MnZnGa$_4$O$_8$ (F-43m)
functional: BLYP
remark: doubtful: it includes the strain energy of another functional's geometry
mixing energy relative to ZnGa$_2$O$_4$ and MnGa$_2$O$_4$ in the Fd-3m structure: -0.836 meV/atom